Computed values

1. Sn₂GeZnSe₄ (Pm, no. 6): GAM electron effective mass 0.43 m_e
2. BeAs2 (C2/c): LAK electron effective mass 0.41 m_e
3. C22H15I2O6P (P1): r²SCAN+D3(BJ) (remark: doubtful) electron effective mass 4.50 m_e
4. Cu₂SiSe₃ (Cc, no. 9): AK13 electron effective mass 0.22 m_e
5. C₆H₁₂N₃OP (R3m, no. 160), at a pressure of 8 GPa: r²SCAN+D3(BJ) electron effective mass 0.93 m_e
6. H₃Se₂ (P1, no. 1), at a pressure of 4 GPa: r²SCAN electron effective mass 0.32 m_e
7. Zn₃S₂Te (P6₃mc, no. 186): GAM electron effective mass 0.17 m_e
8. Ga2Al4P5As (Cm), +1% biaxial strain in the (001) plane: LDA electron effective mass 0.35 m_e
9. AlGaSe₂ (Cm, no. 8): HLE17 electron effective mass 0.23 m_e
10. Ga2SeTe2 (Imm2), +2.25% uniaxial strain along [100], other dimensions held: HSE electron effective mass 0.16 m_e
11. C₂H₄N₂Se₂ (P2₁/c, no. 14): r²SCAN+D3(BJ) electron effective mass 1.12 m_e
12. RbHgTlCl₆ (P312, no. 149): r²SCAN+SOC electron effective mass 0.86 m_e
13. Sr₂AuP (R3m, no. 160), cell parameters taken from Ba₂AuP: HSE electron effective mass 0.45 m_e
14. HfGeSi₂O₈ (P3, no. 143): GGA-PBEsol electron effective mass 0.65 m_e
15. GaBr₂I (C2/m, no. 12): rev-vdW-DF2 electron effective mass 1.06 m_e
16. Al4SiC4 (P63mc): r²SCAN electron effective mass 0.33 m_e